First-principles data

## dimerized Si(100) (2×1) carrying 5.1 Br atoms/nm² on former H sites of an adlayer of one H per dimer atom, recoil ejection of SiBr from the surface, single 17.54 eV recoil event, entire SiBr fragment knocked perpendicularly away from the surface, initially held by 3 Si–Si bonds with its Si atom 2.08 Å lower than the highest atom, lateral cell area 1.18 nm², 0 K
r²SCAN molecular dynamics results
magnetic moment enclosed by the atom-centred spheres of the SiBr at a simulation time of 76.58 fs: 0.24 μ_B
magnetic moment enclosed by the atom-centred spheres of the SiBr at a simulation time of 89.65 fs: 0.26 μ_B
magnetic moment enclosed by the atom-centred spheres of the SiBr at a simulation time of 102.85 fs: 0.26 μ_B